We ran r²SCAN on Ba2AlSi (P21/m) and found that its N(EF) is 0.40 per eV per atom.

We ran r²SCAN on Ce2RuAl (P63cm) and found that its N(EF) is 1.06 per eV per atom.

We ran r²SCAN on MnPd12Ag3 (#123) and found that its N(EF) is 0.90 per eV per atom.

When Ba2PdGe6 (#164) is calculated with r²SCAN, the N(EF) is 0.26 per eV per atom.